With TASK, we obtain for interstitial O near the interface of amorphous Al2O3 on amorphous InGaZnO4 (2.3 Å into the amorphous InGaZnO4 from interface 1, bonded to 2 O at charge +2, bonded to 2 Ga + 1 Zn at charge -2) (remark: one site in one model; includes a wider rearrangement of the stack; the defect moves or rebonds away from this site; not converged with the cell's size; the same calculation in HSE06 missed its lab check) a spacing of the (q/q−1) and (q+1/q) charge transition levels, U_eff = ε(q/q−1) − ε(q+1/q), at q = -1 of -0.02 eV.
Calculations on interstitial O in a non-crystalline In-Ga-Zn mixed oxide (In:Ga:Zn = 3:2:1 by moles of metal) (at the position where it settles into a peroxide moiety at charge 0, one O bridging In atoms at 2.12 and 2.18 Å, the other bridging In atoms at 2.19 and 2.25 Å) with DD-PBE0 (remark: a learned potential made the glass; not checked against measurements, and a related check on crystals missed; a single hole may be bound too weakly; one site in one model; includes a lasting rearrangement of the glass) yield an effective correlation energy U of -0.76 eV.
Calculations on N_O in amorphous Ga-Zn oxide (Ga:Zn = 1:5) (O site originally coordinated by four Zn atoms at 1.82, 2.05, 2.12 and 2.18 Å) with HSE06 (relaxed in HSE06) (remark: a learned potential made the glass; not checked against measurements, and a related check on crystals missed; one site in one model) yield an effective correlation energy U of 0.57 eV.
Calculations on Si on C's site near the interface of SiO2 on 4H-SiC(11-20) (2.0 Å into the 4H-SiC from interface 2, at a site bonded to 4 Si) with r2SCAN meta-GGA (remark: one site in one model; the same calculation in HSE06 missed its lab check) yield a spacing of the (q/q−1) and (q+1/q) charge transition levels, U_eff = ε(q/q−1) − ε(q+1/q), at q = 0 of 2.55 eV and a spacing of the (q/q−1) and (q+1/q) charge transition levels, U_eff = ε(q/q−1) − ε(q+1/q), at q = -1 of 0.35 eV.